DFT results

formula; case; functional; C 2p weight in the excess-electron MO of the rearranged anion [%]; O 2p weight in the excess-electron MO of the rearranged anion [%]; Co 3d weight in the excess-electron MO of the rearranged anion [%]; C 2s weight in the excess-electron MO of the rearranged anion [%]; weight of the added electron's orbital outside the occupied free-atom shells after rearrangement of the anion [%]; ⟨r²⟩^(1/2) of the extra electron's orbital in the rearranged anion [Å]
gaseous CoEt(CO)4; name: tetracarbonyl(ethyl)cobalt; ωB97M-V//ωB97X-D3(BJ); 43; 22; 14; 10; 7; 2.2